rev-vdW-DF2 gives GeTiSe3 (R-3) (at 1.5 GPa) a volume of 21.8 Å³/atom.

DFT-PBEsol gives FeGaIn intermetallic (Pmmm, no. 47) (AFM stacking of FM (100) layers) a volume of 16.7 Å³/atom.

r2SCAN+D3(BJ) predicts that MoSe4Te2W2 (P3m1, no. 156) (+0.75% equibiaxial strain in (0001)) has a volume of 23.0 Å³/atom.

DFT-PBEsol predicts that Y5AgSe8 (yttrium silver selenide) (I-4, no. 82) has a volume of 22.5 Å³/atom.